[transition-state theory with Eckart tunneling on r2SCAN-D4//ωB97X-D3(BJ)] the gas-phase silylation AlCl3 + SiH4 → Al(SiH3)Cl2 + HCl (remark: not checked against measurements): log10(k∞/cm³ molecule⁻¹ s⁻¹) at 100 °C = -31.7, log10(k∞/cm³ molecule⁻¹ s⁻¹) at 200 °C = -27.6, log10(k∞/cm³ molecule⁻¹ s⁻¹) at 300 °C = -24.9, log10(k∞/cm³ molecule⁻¹ s⁻¹) at 400 °C = -22.9
[transition-state theory with Eckart tunneling on ωB97M-V//ωB97X-D3(BJ)] the gas-phase silylation SiF4 + SiH4 → SiH3SiF3 + HF (remark: not checked against measurements): log10(k∞/cm³ molecule⁻¹ s⁻¹) at 100 °C = -53.1, log10(k∞/cm³ molecule⁻¹ s⁻¹) at 200 °C = -44.5, log10(k∞/cm³ molecule⁻¹ s⁻¹) at 300 °C = -38.8, log10(k∞/cm³ molecule⁻¹ s⁻¹) at 400 °C = -34.7
[transition-state theory with Eckart tunneling on ωB97M-V//ωB97X-D3(BJ)] gas-phase ligand-exchange reaction GeCl₄ + SiH(CH₃)₃ → GeHCl₃ + SiCl(CH₃)₃ (remark: not checked against measurements): log10(k∞/cm³ molecule⁻¹ s⁻¹) at 100 °C = -34.5, log10(k∞/cm³ molecule⁻¹ s⁻¹) at 200 °C = -30.2, log10(k∞/cm³ molecule⁻¹ s⁻¹) at 300 °C = -27.4, log10(k∞/cm³ molecule⁻¹ s⁻¹) at 400 °C = -25.4
[transition-state theory with Eckart tunneling on r2SCAN-D4//ωB97X-D3(BJ)] the gas-phase ligand exchange Pt(MeCp)(CH3)3 + AlCl3 → Pt(MeCp)(CH3)2Cl + Al(CH3)Cl2 (remark: not checked against measurements): log10(k∞/cm³ molecule⁻¹ s⁻¹) at 100 °C = -23.8, log10(k∞/cm³ molecule⁻¹ s⁻¹) at 200 °C = -22.2, log10(k∞/cm³ molecule⁻¹ s⁻¹) at 300 °C = -21.1, log10(k∞/cm³ molecule⁻¹ s⁻¹) at 400 °C = -20.2
[transition-state theory with Eckart tunneling on CCSD(T)//ωB97X-D3(BJ)] gas-phase ligand-exchange reaction SiH₂Cl₂ + AlI₃ → SiH₂ClI + AlClI₂ (remark: not checked against measurements; its basis overbinds saddles with such heavy atoms, so the barrier is probably too low): log10(k∞/cm³ molecule⁻¹ s⁻¹) at 100 °C = -22.2, log10(k∞/cm³ molecule⁻¹ s⁻¹) at 200 °C = -20.7, log10(k∞/cm³ molecule⁻¹ s⁻¹) at 300 °C = -19.6, log10(k∞/cm³ molecule⁻¹ s⁻¹) at 400 °C = -18.9
[transition-state theory with Eckart tunneling on PBE0-D3(BJ)//ωB97X-D3(BJ)] gas-phase ligand-exchange reaction TaF₅ + SiH₂Cl₂ → TaClF₄ + SiH₂ClF (remark: not checked against measurements): log10(k∞/cm³ molecule⁻¹ s⁻¹) at 100 °C = -20.2, log10(k∞/cm³ molecule⁻¹ s⁻¹) at 200 °C = -19.0, log10(k∞/cm³ molecule⁻¹ s⁻¹) at 300 °C = -18.2, log10(k∞/cm³ molecule⁻¹ s⁻¹) at 400 °C = -17.6
[transition-state theory with Eckart tunneling on PBE0-D3(BJ)//ωB97X-D3(BJ)] the gas-phase ligand exchange GeCl4 + Al(C2H5)3 → GeCl3CH2CH3 + Al(C2H5)2Cl (remark: not checked against measurements): log10(k∞/cm³ molecule⁻¹ s⁻¹) at 100 °C = -21.5, log10(k∞/cm³ molecule⁻¹ s⁻¹) at 200 °C = -20.3, log10(k∞/cm³ molecule⁻¹ s⁻¹) at 300 °C = -19.4, log10(k∞/cm³ molecule⁻¹ s⁻¹) at 400 °C = -18.8
[transition-state theory with Eckart tunneling on r2SCAN-D4//ωB97X-D3(BJ)] the gas-phase addition MoOF4 + SiH2Cl2 → Mo(SiH2ClO)ClF4 (remark: not checked against measurements; may be far slower at low pressure): log10(k∞/cm³ molecule⁻¹ s⁻¹) at 100 °C = -28.7, log10(k∞/cm³ molecule⁻¹ s⁻¹) at 200 °C = -25.7, log10(k∞/cm³ molecule⁻¹ s⁻¹) at 300 °C = -23.8, log10(k∞/cm³ molecule⁻¹ s⁻¹) at 400 °C = -22.4
[transition-state theory with Eckart tunneling on ωB97M-V//ωB97X-D3(BJ)] gas-phase ligand-exchange reaction AlF₃ + SiH₂Cl₂ → AlHF₂ + SiHCl₂F (remark: not checked against measurements): log10(k∞/cm³ molecule⁻¹ s⁻¹) at 100 °C = -18.9, log10(k∞/cm³ molecule⁻¹ s⁻¹) at 200 °C = -18.0, log10(k∞/cm³ molecule⁻¹ s⁻¹) at 300 °C = -17.3, log10(k∞/cm³ molecule⁻¹ s⁻¹) at 400 °C = -16.9
[transition-state theory with Eckart tunneling on PW6B95-D3(BJ)//ωB97X-D3(BJ)] the gas-phase reaction MoO2Br2 + SiH(OSiH3)3 → Mo(OSi(OSiH3)3)(OH)Br2, second reactant: a molecular model of a hydride; surface modeled: silica (remark: not checked against measurements; needs a change of spin, so may be far slower): log10 of the high-pressure rate constant k∞ (cm³ molecule⁻¹ s⁻¹) on the singlet potential energy surface at T = 100 °C = -39.0, log10 of the high-pressure rate constant k∞ (cm³ molecule⁻¹ s⁻¹) on the singlet potential energy surface at T = 200 °C = -34.2, log10 of the high-pressure rate constant k∞ (cm³ molecule⁻¹ s⁻¹) on the singlet potential energy surface at T = 300 °C = -31.0, log10 of the high-pressure rate constant k∞ (cm³ molecule⁻¹ s⁻¹) on the singlet potential energy surface at T = 400 °C = -28.8
[transition-state theory with Eckart tunneling on PBE0-D3(BJ)//ωB97X-D3(BJ)] the gas-phase oxidative addition Ru(chd)(CO)2 + NH3 → RuH(NH2)(chd)(CO)2, chd: 1,3-cyclohexadiene (remark: the same calculation in ωB97M-V missed its lab check on rates; part of the path wasn't followed, so the barrier may be higher; may be far slower at low pressure): log10(k∞/cm³ molecule⁻¹ s⁻¹) at 100 °C = -27.6, log10(k∞/cm³ molecule⁻¹ s⁻¹) at 200 °C = -24.7, log10(k∞/cm³ molecule⁻¹ s⁻¹) at 300 °C = -22.7, log10(k∞/cm³ molecule⁻¹ s⁻¹) at 400 °C = -21.3
[transition-state theory with Eckart tunneling on PW6B95-D3(BJ)//ωB97X-D3(BJ)] bimolecular gas-phase abstraction step CH₃ + PtCl₂(CO)₂ → CH₃Cl + PtCl(CO)₂ (remark: not checked against measurements; strong spin-orbit coupling is left out): log10(k∞/cm³ molecule⁻¹ s⁻¹) at 100 °C = -17.5, log10(k∞/cm³ molecule⁻¹ s⁻¹) at 200 °C = -16.3, log10(k∞/cm³ molecule⁻¹ s⁻¹) at 300 °C = -15.6, log10(k∞/cm³ molecule⁻¹ s⁻¹) at 400 °C = -15.0
[transition-state theory with Eckart tunneling on PBE0-D3(BJ)//ωB97X-D3(BJ)] reaction of ScCl₃ with Si₂H₆ to form Sc(SiH₃)Cl₂ and SiH₃Cl in the gas phase (remark: not checked against measurements): log10(k∞/cm³ molecule⁻¹ s⁻¹) at 100 °C = -27.2, log10(k∞/cm³ molecule⁻¹ s⁻¹) at 200 °C = -23.9, log10(k∞/cm³ molecule⁻¹ s⁻¹) at 300 °C = -22.1, log10(k∞/cm³ molecule⁻¹ s⁻¹) at 400 °C = -20.9
[transition-state theory with Eckart tunneling on r2SCAN-D4//ωB97X-D3(BJ)] gas-phase ligand-exchange reaction SiHCl₃ + SiH₃N(CH₃)₂ → SiCl₃N(CH₃)₂ + SiH₄ (remark: not checked against measurements; part of the path wasn't followed, so the barrier may be higher): log10(k∞/cm³ molecule⁻¹ s⁻¹) at 100 °C = -26.8, log10(k∞/cm³ molecule⁻¹ s⁻¹) at 200 °C = -24.5, log10(k∞/cm³ molecule⁻¹ s⁻¹) at 300 °C = -23.0, log10(k∞/cm³ molecule⁻¹ s⁻¹) at 400 °C = -21.9
[transition-state theory with Eckart tunneling on ωB97M-V//ωB97X-D3(BJ)] gas-phase ligand-exchange reaction TaF₅ + SiH₃N(CH₃)₂ → Ta(N(CH₃)₂)F₄ + SiH₃F (remark: not checked against measurements; overstated, as the saddle lies below the reactants): log10(k∞/cm³ molecule⁻¹ s⁻¹) at 100 °C = -12.1, log10(k∞/cm³ molecule⁻¹ s⁻¹) at 200 °C = -12.8, log10(k∞/cm³ molecule⁻¹ s⁻¹) at 300 °C = -13.3, log10(k∞/cm³ molecule⁻¹ s⁻¹) at 400 °C = -13.5
[transition-state theory with Eckart tunneling on r2SCAN-D4//ωB97X-D3(BJ)] the gas-phase abstraction SiH3CH3 + OH → SiH3CH2 + H2O: log10(k∞/cm³ molecule⁻¹ s⁻¹) at 100 °C = -9.4, log10(k∞/cm³ molecule⁻¹ s⁻¹) at 200 °C = -9.7, log10(k∞/cm³ molecule⁻¹ s⁻¹) at 300 °C = -9.9, log10(k∞/cm³ molecule⁻¹ s⁻¹) at 400 °C = -10.0
[transition-state theory with Eckart tunneling on r2SCAN-D4//ωB97X-D3(BJ)] bimolecular gas-phase abstraction step SiH₃ + SiH₂I₂ → SiH₃I + SiH₂I: log10(k∞/cm³ molecule⁻¹ s⁻¹) at 100 °C = -16.0, log10(k∞/cm³ molecule⁻¹ s⁻¹) at 200 °C = -15.5, log10(k∞/cm³ molecule⁻¹ s⁻¹) at 300 °C = -15.1, log10(k∞/cm³ molecule⁻¹ s⁻¹) at 400 °C = -14.8
[transition-state theory with Eckart tunneling on PW6B95-D3(BJ)//ωB97X-D3(BJ)] reaction of TiBr₄ with Si₂Cl₆ to form Ti(SiCl₃)Br₃ and SiBrCl₃ in the gas phase (remark: not checked against measurements): log10(k∞/cm³ molecule⁻¹ s⁻¹) at 100 °C = -42.5, log10(k∞/cm³ molecule⁻¹ s⁻¹) at 200 °C = -36.8, log10(k∞/cm³ molecule⁻¹ s⁻¹) at 300 °C = -33.0, log10(k∞/cm³ molecule⁻¹ s⁻¹) at 400 °C = -30.3
[transition-state theory with Eckart tunneling on PW6B95-D3(BJ)//ωB97X-D3(BJ)] reaction of Pt(CH₂CHCH₂)₂ with Si₂H₆ to form Pt(CH₂CHCH₂)(SiH₃) and SiH₃CH₂CHCH₂ in the gas phase (remark: not checked against measurements; the pair may be trapped as a complex): log10(k∞/cm³ molecule⁻¹ s⁻¹) at 100 °C = -20.7, log10(k∞/cm³ molecule⁻¹ s⁻¹) at 200 °C = -19.4, log10(k∞/cm³ molecule⁻¹ s⁻¹) at 300 °C = -18.6, log10(k∞/cm³ molecule⁻¹ s⁻¹) at 400 °C = -18.0
[transition-state theory with Eckart tunneling on PW6B95-D3(BJ)//ωB97X-D3(BJ)] gas-phase abstraction Ir(MeCp)(cod) + CH3 → Ir(cyclo[CH2CH2CHCHCH2CHCHCH])(MeCp) + CH4, cod: 1,5-cyclooctadiene (remark: not checked against measurements): log10(k∞/cm³ molecule⁻¹ s⁻¹) at 100 °C = -16.2, log10(k∞/cm³ molecule⁻¹ s⁻¹) at 200 °C = -15.7, log10(k∞/cm³ molecule⁻¹ s⁻¹) at 300 °C = -15.3, log10(k∞/cm³ molecule⁻¹ s⁻¹) at 400 °C = -14.9
[transition-state theory with Eckart tunneling on PW6B95-D3(BJ)//ωB97X-D3(BJ)] gas-phase abstraction Ir(MeCp)(chd) + O → Ir(cyclo[C(CH2)CHCHCHCH])(chd) + OH, chd: 1,3-cyclohexadiene (remark: not checked against measurements; a lower saddle may exist): log10(k∞/cm³ molecule⁻¹ s⁻¹) at 100 °C = -11.2, log10(k∞/cm³ molecule⁻¹ s⁻¹) at 200 °C = -11.4, log10(k∞/cm³ molecule⁻¹ s⁻¹) at 300 °C = -11.5, log10(k∞/cm³ molecule⁻¹ s⁻¹) at 400 °C = -11.6
[transition-state theory with Eckart tunneling on r2SCAN-D4//ωB97X-D3(BJ)] the gas-phase reaction RuO4 + Si(OH)(CH3)(OSiH3)2 → RuO3(OSi(CH3)(OSiH3)2)(OH), second reactant: a molecular model of a silanol beside a methyl; surface modeled: a low-k organosilicate (remark: not checked against measurements): log10(k∞/cm³ molecule⁻¹ s⁻¹) at 100 °C = -28.6, log10(k∞/cm³ molecule⁻¹ s⁻¹) at 200 °C = -25.9, log10(k∞/cm³ molecule⁻¹ s⁻¹) at 300 °C = -24.0, log10(k∞/cm³ molecule⁻¹ s⁻¹) at 400 °C = -22.7
[transition-state theory with Eckart tunneling on CCSD(T)//ωB97X-D3(BJ)] gas-phase oxidative-addition pathway from RhCl(PF₃) + SiH₂Cl₂ to Rh(SiH₂Cl)Cl₂(PF₃) (remark: the same calculation in ωB97M-V missed its lab check on rates; in ωB97M-V at 300 °C it's limited by collisions, so only an upper bound; needs a change of spin, so may be far slower; overstated, as the saddle lies below the reactants; may be far slower at low pressure; its basis overbinds saddles with such heavy atoms, so the barrier is probably too low): log10 of the high-pressure rate constant k∞ (cm³ molecule⁻¹ s⁻¹) on the singlet potential energy surface at T = 100 °C = -9.6, log10 of the high-pressure rate constant k∞ (cm³ molecule⁻¹ s⁻¹) on the singlet potential energy surface at T = 200 °C = -9.5, log10 of the high-pressure rate constant k∞ (cm³ molecule⁻¹ s⁻¹) on the singlet potential energy surface at T = 300 °C = -9.5, log10 of the high-pressure rate constant k∞ (cm³ molecule⁻¹ s⁻¹) on the singlet potential energy surface at T = 400 °C = -9.5
[transition-state theory with Eckart tunneling on ωB97M-V//ωB97X-D3(BJ)] gas-phase proton-transfer reaction Co(CH₂CHCH₂)(CO)₃ + HCl → CoCl(CO)₃ + CH₃CHCH₂ (remark: this method missed its lab check on rates; needs a change of spin, so may be far slower): log10 of the triplet-channel high-pressure limiting rate coefficient in cm³ molecule⁻¹ s⁻¹ at 100 °C = -21.0, log10 of the triplet-channel high-pressure limiting rate coefficient in cm³ molecule⁻¹ s⁻¹ at 200 °C = -18.9, log10 of the triplet-channel high-pressure limiting rate coefficient in cm³ molecule⁻¹ s⁻¹ at 300 °C = -17.5, log10 of the triplet-channel high-pressure limiting rate coefficient in cm³ molecule⁻¹ s⁻¹ at 400 °C = -16.5